DFT results

Al₂Pt₄ScY (space group P-6m2)
functional: PBEsol
lowest zone-center optical phonon frequency (negative if imaginary): 63.74 cm⁻¹
phonon-limited basal-plane resistivity at 300 K: 16.31 μΩ·cm
phonon-induced electrical resistivity in the c direction at 300 K: 28.54 μΩ·cm
dimensionless electron–phonon coupling λel-ph: 0.340
average distance an electron travels between collisions at 300 K: 8.273 nm

MnP-type cobalt monoarsenide
functional: HISS+SOC
electronic density of states near the Fermi level (within about 0.4 eV): 0.307 states/eV per atom

CoPt4Ni (space group P4/mmm), +0.75% uniaxial strain along [100]
functional: r²SCAN
volume per atom: 14.0 A^3/atom

Ti3AuN (space group Pm-3m), +1% biaxial strain in the (001) plane
functional: PBEsol
total magnetic moment per atom: 0.13 μ_B/atom

ScLiI₄ (space group P2/m)
functional: evGW+BSE
lowest direct exciton binding energy: 0.798 eV
EX (lowest bright state): 3.887 eV
n_BSE(589 nm): 2.032

ZnAgCuGeS₄ (space group I-4)
functional: GAM
remark: without LO-TO splitting
highest optical phonon frequency at Γ: 344 cm⁻¹

AlIn₂P₃ (space group P-3m1), -2% equibiaxial strain in (0001)
functional: r²SCAN
phonon-limited basal-plane resistivity at 300 K: 48.97 μΩ·cm
phonon-induced electrical resistivity in the c direction at 300 K: 56.31 μΩ·cm
dimensionless electron–phonon coupling λel-ph: 1.086
average distance an electron travels between collisions at 300 K: 2.858 nm

Pt₂GeSi (space group Cm), constrained to the Sn₂GeSi lattice
functional: rSCAN
electronic density of states near the Fermi level (within about 0.2 eV): 0.395 states/eV per atom

Pt₂PdV (space group P4/mmm)
functional: RPA@PBEsol
remark: doubtful: it includes the strain energy of another functional's geometry
excess enthalpy over a mechanical mixture of Pm-3m VPt₃ and Pm-3m VPd₃: -10.46 meV per atom

PtWS₃Te (space group P3m1)
functional: r²SCAN+rVV10
lowest zone-center optical phonon frequency (negative if imaginary): 23.83 cm⁻¹

Ga4PAs2Sb (space group Pmm2)
functional: PBEsol
transverse sound velocity vt of the polycrystalline aggregate: 2.837 km s⁻¹
θD from the mean sound velocity: 327.9 K

Ta₁₀SiGe (space group C2/m)
functional: PBEsol
heat of formation: -0.13 eV/atom

TiNi2Cu (space group P4/mmm)
functional: PBEsol
ρ0λ within the basal plane: 10.44 10⁻¹⁶ Ω m²
c-axis resistivity–mean free path product: 30.81 10⁻¹⁶ Ω m²

BiGaMg₂O₆ (space group R3), -1.5% equibiaxial strain in (10-10)
functional: PBEsol0
theoretical direct band gap: 3.929 eV
strain energy: 5.057 meV per atom
mean in-plane normal stress in the tension-positive convention: -4.935 GPa

In₂Cd₃O₆ (space group R3m)
functional: PBEsol
heat of formation: -1.26 eV/atom

zinc-blende mercuric telluride
functional: r²SCAN
a-axis lattice constant: 6.574 Å
crystallographic density Dx: 7.674 g cm⁻³
nearest-neighbor distance averaged over all atoms: 2.846 Å
minimum first-shell distance around Hg: 2.846 Å
longest center-to-vertex distance in the Hg coordination polyhedron: 2.846 Å
observed: a = 6.461 Å (zinc-blende), density = 8.07 g/cm³ (zincblende)

AlZrHf (space group P6₃/mmc)
functional: PET-OMat-S (machine-learned potential)
Voigt–Reuss–Hill shear modulus: 61.69 GPa
E_VRH: 153.6 GPa
elastic stiffness coefficient c11: 193.7 GPa
elastic stiffness coefficient c12: 90.33 GPa
elastic stiffness coefficient c13: 35.08 GPa
elastic stiffness coefficient c33: 200.1 GPa

Hf₂CSe (space group R3m)
functional: AM05
theoretical band gap Eg: 0.00 eV

Y₂TeSe (space group R3m)
functional: HSE06
volume per atom: 26.2 A^3/atom

GaFe₃Si₂ (space group P6/mmm), +1.6% biaxial strain parallel to (0001), zero out-of-plane strain
functional: TM
electronic density of states near the Fermi level (within about 0.4 eV): 0.469 states/eV per atom
largest local magnetic moment (spin contribution): 1.667 μ_B

Mg3AuGa3Ge2 (space group P-62m)
functional: MACE-MPA-0 (machine-learned potential)
heat of formation: -0.22 eV/atom

hafnium orthosilicate (space group P6₃mc), constrained to the TiSiO₄ lattice
functional: PBEsol
theoretical direct band gap: 5.060 eV

MnPtSe₄ (space group P2/m)
functional: r²SCAN
remark: not the ground state; doubtful: it includes the strain energy of another functional's geometry
heat of formation: -0.54 eV/atom

tungstic oxide (space group P4/nmm), +4.5% [001]/[110] shear strain
functional: PET-OMat-S (machine-learned potential)
lowest zone-center optical phonon frequency (negative if imaginary): -31.80 cm⁻¹

Ba₄Po₃S (space group Pm-3m)
functional: PBEsol
volume per atom: 41.5 A^3/atom

CdHg2Zn2Se5 (space group I-4m2)
functional: r²SCAN
volume per atom: 26.5 A^3/atom

Zn₂BeHgS₂Se₂ (space group P2), +3% [001]/[010] shear strain
functional: r²SCAN
remark: without LO-TO splitting
highest optical phonon frequency at Γ: 466 cm⁻¹

Ga₃InN₄ (space group Amm2), +2% biaxial strain parallel to (001), zero out-of-plane strain
functional: GFN1-xTB (tight binding)
strain energy: 6.920 meV per atom
mean in-plane normal stress in the tension-positive convention: 3.803 GPa

GeSi₂ (space group P3m1), +1.2% uniaxial strain parallel to [0001]
functional: WC
theoretical direct band gap: 1.180 eV

gadolinium orthovanadate (space group P2/c), constrained to the GdTaO₄ lattice
functional: optB86b-vdW+U
largest local magnetic moment (spin contribution): 6.844 μ_B

Rh₂IrW (space group Cmcm)
functional: HSE06
volume per atom: 14.0 A^3/atom

Fe3Al2Sn (space group P-3m1)
functional: RPA@PBEsol
remark: doubtful: it includes the strain energy of another functional's geometry
heat of formation: -0.06 eV/atom